{"compound": "TiGeO₄", "space_group": "F4̄3m, cubic", "method": "r²SCAN+rVV10", "calculated band gap [eV]": 4.89}
{"compound": "ZnBa₂Te₂F₂", "space_group": "P4̄m2, tetragonal", "system": "+3.38% [001]/[100] shear strain", "method": "GLLB-SC", "calculated band gap [eV]": 2.71}
{"compound": "Cs2KRbAu4Se4", "space_group": "Imm2", "system": "+1% uniaxial strain along [100]", "method": "SCAN", "calculated band gap [eV]": 2.04}
{"compound": "pyrochlore Ti₂Lu₂O₇", "system": "+1% biaxial (001) strain at constant perpendicular cell length", "method": "DFT-HSE06", "calculated band gap [eV]": 4.28}